Calculated properties

Within r2SCAN+rVV10, Ba$_3$NiScGeO$_4$ (No. 129) is found to have a B$_0$ of 86 GPa.
Within DFT-r2SCAN, the (1 1 0) LiLa$_2$AgO$_4$ surface (No. 123) (remark: may be polar) is found to have a surface energy σ of 1.5 J/m2.
Within DFT-r2SCAN, Sn2(AsO4)(PO4)(OH)2·2H2O (P1) is found to have a density of 3.98 g/cm3, a decomposition energy ΔE$_d$ (compound minus competing phases) of 31 meV/atom and an E$_{coh}$ of 4.28 eV atom⁻¹.
LiThTl$_2$ (No. 225) was studied in BEEF-vdW, where its total magnetic moment per atom equals 0.0 Bohr magnetons per atom.
Within r2SCAN+rVV10, the (10-12) surface of KTaTe2 (P63/mmc) is found to have a work function Φ of 3.2 eV.
Within DFT-r2SCAN, the (3 3 1) LiPt$_2$Zn surface (No. 225) is found to have a surface energy σ of 1.6 J/m2.
Ta$_2$Co$_3$IrGa$_2$ (No. 115) was studied in DFT-r2SCAN, where its ΔE$_f$ equals -0.4 eV atom⁻¹.
Ni$_8$In$_3$GaN$_2$ (No. 11) was studied in DFT-r2SCAN, where its density equals 8.92 g/cm3, its decomposition energy ΔE$_d$ (compound minus competing phases) equals 96 meV/atom, its E$_{coh}$ equals 4.17 eV atom⁻¹ and its electronic DOS g(E$_F$) equals 0.34 per eV per atom.